Calculated properties

formula  symmetry  case  functional  result  experimental value
10H-silicon carbide  P3m1  +3.6% equibiaxial strain in (0001), other strain components zero  DFT (PBEsol)  static dielectric constant 11  unstrained SiC (phase not stated): static permittivity 9.72 (300 K)
Sc5AlN6  C2/m  -  PET-OMat-S (machine-learned potential)  arithmetic mean of the Voigt and Reuss shear moduli 144.4 GPa; Young's modulus (Voigt–Reuss–Hill average) 348.6 GPa; Poisson's ratio (Voigt–Reuss–Hill average) 0.207; longitudinal wave velocity of the polycrystalline aggregate 9.647 km/s; transverse wave speed cT in a polycrystalline solid 5.863 km/s; Debye temperature from elastic constants 865.5 K  -